compound	space group	method	smallest first-neighbour distance of tungsten [Å]	first-shell W bond distance (max.) [Å]
monoclinic TiW₂HfO₈	Pm	DFT-PBEsol	1.944	2.076